Computed values

Ba4OBr6 [P63mc] was studied in r2SCAN, where its refractive indices for light polarised (across c) equals 1.818 and its refractive indices for light polarised (along c) equals 1.825. tetragonal La-1111 was studied in r²SCAN and PBEsol+U, where its strongest infrared line equals 310 cm-1, its strongest infrared line's intensity equals 1408 km/mol, its total infrared intensity equals 2733 km/mol and its highest polar longitudinal frequency equals 527 cm-1.